## AgZnIn [No. 156]
r2SCAN results
(ρλ)_max (worst transport axis): 10.6 ×10⁻¹⁶ Ω m²

## Pt6SnBi [P4/mmm]
r2SCAN results
(ρλ)_max (worst transport axis): 30.1 ×10⁻¹⁶ Ω m²

## Hf3Zr4TiN8 [No. 166]
r2SCAN results
(ρλ)_max (worst transport axis): 8.62 ×10⁻¹⁶ Ω m²

## LaIr4Si2 [No. 136]
r2SCAN results
(ρλ)_max (worst transport axis): 27.6 ×10⁻¹⁶ Ω m²